Computed values

r2SCAN run on ZrNb3Mn8 in No. 115, (211) surface plane finished: surface energy = 2.15 J/m²
r²SCAN+rVV10 run on GaSnSb in No. 186, (10-11) surface plane finished: surface energy = 0.68 J/m²
r2SCAN run on LaAl7V6O18 in No. 148, (5-3-22) surface plane finished: surface energy = 1.15 J/m²
r2SCAN run on K2TiAs2 in No. 72, (100) surface plane finished: surface energy = 0.31 J/m²
r2SCAN run on orthorhombic perovskite YGaO3, (120) surface plane finished: surface energy = 1.54 J/m²
r2SCAN run on CaSc2O4 in No. 63, (001) surface plane finished: surface energy = 1.33 J/m²
r2SCAN run on MnOs2O6 in No. 12, (111) surface plane finished: surface energy = 1.67 J/m²
r2SCAN run on Nd2NiPtO6 in No. 14, (011) surface plane finished: surface energy = 1.54 J/m²
PBEsol run on CrTh2N4 in No. 139, (103) surface plane, spin-restricted finished: surface energy = 1.64 J/m²
r2SCAN run on RbPaN2 in No. 166, (0001) surface plane finished: surface energy = 0.56 J/m²
r2SCAN run on Fe7Al in No. 12, (11-1) surface plane finished: surface energy = 2.55 J/m²
r2SCAN run on Li2Ca2NdYF12 in Pc, (001) surface (remark: may be polar) finished: surface energy = 0.79 J/m²
r²SCAN+rVV10 run on HgReCl6 in No. 148, (10-11) surface plane finished: surface energy = 0.40 J/m²
r²SCAN+rVV10 run on Au3TaSe4 in No. 215, (111) surface plane (remark: may be polar) finished: surface energy = 0.58 J/m²
r2SCAN run on Sr3N2 in R-3c, (10-17) surface (remark: may be polar) finished: surface energy = 0.82 J/m²
PBEsol run on Cr2Ru3Al in No. 164, (11-20) surface plane finished: surface energy = 2.71 J/m²
r2SCAN run on Mn3Fe in No. 123, (211) surface plane finished: surface energy = 2.15 J/m²
r2SCAN run on NiAs-type MnSb in P63/mmc, (10-11) surface finished: surface energy = 0.79 J/m²
r2SCAN run on Sr2Bi2NiMnGe2O12 in No. 9, (110) surface plane finished: surface energy = 0.99 J/m²
r2SCAN run on LaCo2 in No. 141, (110) surface plane finished: surface energy = 1.24 J/m²
r2SCAN run on Sc5Co2Pd4Sn2Sb3 in No. 119, (001) surface plane finished: surface energy = 1.20 J/m²
r2SCAN run on Sc2Mn3Co in No. 63, (010) surface plane finished: surface energy = 1.66 J/m²
r²SCAN+U run on MnSeO3 in No. 62, (110) surface plane finished: surface energy = 0.45 J/m²
r2SCAN run on Li2C2 in No. 71, (101) surface plane finished: surface energy = 0.35 J/m²